Simulation summary

zinc-blende InP [F-43m], P on In's site next to S on P's site, charge +1, atom: S with 3 In at 2.52 Å and 1 P at 3.16 Å, part of the defect | r²SCAN ΔSCF (remark: such values missed their lab check, which had only other elements; one k-point can split like atoms by about 0.3 eV) | core-level S 2p binding-energy shift (relative to S on P's site at charge +1): -0.86 eV | initial-state part of the S 2p shift (relative to S on P's site at charge +1): -0.99 eV | final-state (screening) part of the S 2p shift (relative to S on P's site at charge +1): 0.13 eV
2H-WS2 [P63/mmc], Nb on W's site next to a vacancy of S, 2H polytype, at the measured lattice, charge -1, atom: S with 2 W at 2.37 Å and 1 Nb at 2.42 Å, 2.4 Å from the defect | PBEsol ΔSCF on r²SCAN geometries (remark: such values missed their lab check, which had only other elements) | core-level S 2p binding-energy shift (relative to the perfect crystal): -0.81 eV
diamond-cubic Ge [Fd-3m], Bi on Ge's site next to S on Ge's site, at the measured lattice, charge -1, atom: S with 3 Ge at 2.27 to 2.84 Å, part of the defect | HSE06 ΔSCF on r²SCAN geometries (remark: such values missed their lab check, which had only other elements; one k-point can split like atoms by about 0.3 eV) | core-level S 2p binding-energy shift (relative to S on Ge's site at charge 0): -1.04 eV